Li2 O6 Ti1 W1 (R3, rhombohedral) (at p = 6 GPa) was studied in HSEsol, where its computed bandgap energy equals 4.97 eV.
Within MACE-MPA-0 (machine-learned potential), Co1 Pt1 Si1 (F-43m, cubic) (remark: without LO-TO splitting) is found to have an ω_max(Γ) of 329 cm-1.
sulvanite-type Cu3TaSe4 (P-43m) (+0.8% uniaxial strain along [111]) was studied in LDA+U, where its electron band mass equals 0.98 mₑ.
Within LAK, Cs1 In1 Se1 Te1 (Pmm2, orthorhombic) (in the unit cell of CsBiSeTe) is found to have a computed minimum direct energy gap of 0.502 eV.
C3 Hf2 Ti1 (P-3m1, trigonal) was studied in DFT-PBE, where its ΔHf equals -0.94 eV/atom.
Ba3WO6 (Fm-3m) was studied in DFT-PBE, where its mean atomic volume equals 17.9 A^3/atom.
Within optB86b-vdW, As3 Ga2 In4 P3 (Cm, monoclinic) (biaxially strained by -1.5% in the (001) plane) (remark: doubtful: the gap is so narrow that the bands may be inverted) is found to have an electron band mass of 0.03 mₑ.
C6 Hf1 Nb3 Ta2 (Cm, monoclinic) was studied in DFT-PBEsol, where its mean atomic volume equals 11.2 A^3/atom.
Ge1 Pt2 Si1 Ti2 (Pmn21, orthorhombic) was studied in DFT (LDA) (remark: doubtful: it includes the strain energy of another functional's geometry), where its ΔHf equals -0.93 eV/atom.
Within TPSS, C1 O1 Y2 (R-3m, rhombohedral) (remark: doubtful) is found to have a DOS near EF (about ±0.2 eV) of 0.127 states/eV per atom.
In1 N3 Sc2 (C2/m, monoclinic) (+5.4% shear deformation between [010] and [001]) was studied in DFT-PBEsol, where its mean nearest-neighbour distance equals 2.216 angstrom, its shortest Sc–X distance (X in the first shell) equals 2.198 angstrom and its distance from scandium to the furthest atom in its first coordination sphere equals 2.321 angstrom.
Nb2W2CN (P4mm) was studied in r2SCAN+rVV10, where its DOS near EF (about ±0.2 eV) equals 0.295 states/eV per atom.
Br1 Cl1 Cs2 (P4/mmm, tetragonal) was studied in PBE+D3(BJ) (remark: without LO-TO splitting), where its ω_max(Γ) equals 121 cm-1.
Within rev-vdW-DF2, Ti2Ru3Al3 (P-4m2) is found to have a DOS near EF (about ±0.2 eV) of 0.497 states/eV per atom.
Within DFT-PBE, Al1 Ta1 (Pm-3m, cubic) is found to have a mean atomic volume of 16.7 A^3/atom.
Within DFT (LDA), Al2 Ga1 In1 Se6 (Cm, monoclinic) is found to have a mean atomic volume of 26.4 A^3/atom.
Al1 In1 O4 Zn1 (R3m, rhombohedral) was studied in DFT-PBEsol, where its ΔHf equals -2.11 eV/atom.
Within PET-OMAD-S (machine-learned potential), Ga1 N7 Sc6 (R-3m, rhombohedral) is found to have a Hill shear modulus of 129.3 GPa, an E_VRH of 316.6 GPa, a second-order elastic constant C11 of 391.4 GPa, a second-order elastic constant C12 of 100.3 GPa, a second-order elastic constant C13 of 84.28 GPa and a second-order elastic constant C33 of 403.3 GPa.
Within PBE+D3(BJ), Ga1 In3 Se2 Te2 (P3m1, trigonal) ([11-20] axis strained by +1.6%, remaining dimensions unchanged) is found to have a strain-induced change in total energy of 1.412 meV per atom and a uniaxial stress σ (positive in tension) of 0.914 GPa.
Nb1 O6 Sr2 Zr1 (I4/m, tetragonal) (biaxially strained by +1.2% in the (100) plane) was studied in CHGNet 0.3.0 (machine-learned potential), where its strain-induced change in total energy equals 2.279 meV per atom and its half-trace of the in-plane stress tensor (compression negative) equals 2.102 GPa.
Within DFT-PBEsol, Hg5 S4 Se4 Zn3 (Cm, monoclinic) is found to have a ΔHf of -0.35 eV/atom.
Within DFT (r2SCAN), Fe3 K5 O6 (I-42d, tetragonal) is found to have a net spin moment of 0.21 μ_B/atom.
3R-gallium selenide (biaxially strained by +2.4% in the (0001) plane) was studied in DFT (LDA) (remark: without LO-TO splitting), where its ω_max(Γ) equals 307 cm-1. Experiment gives unstrained GaSe (γ, R3m) a highest zone-centre phonon of 307.4 cm⁻¹ (single crystal, 298 K, A1 mode, Raman scattering).
MnCoB2 (Pmn21) was studied in DFT-PBE, where its mean atomic volume equals 8.0 A^3/atom.